Simulation summary

| Crystal | Symmetry | Functional | Result |
|---|---|---|---|
| Cr3 Ga1 Te8 Zn2 | R-3m, rhombohedral | r2SCAN+rVV10 | mean Bader atomic volume of zinc 17.3 Å3; mean Bader atomic volume of gallium 14.4 Å3; mean Bader atomic volume of chromium 12.2 Å3; mean Bader atomic volume of tellurium 35.5 Å3 |
| Cr1 O5 Sr1 V1 | C2/c, monoclinic | r2SCAN+U | mean Bader atomic volume of strontium 16.5 Å3; mean Bader atomic volume of chromium 7.8 Å3; mean Bader atomic volume of vanadium 7.4 Å3; mean Bader atomic volume of oxygen 14.2 Å3 |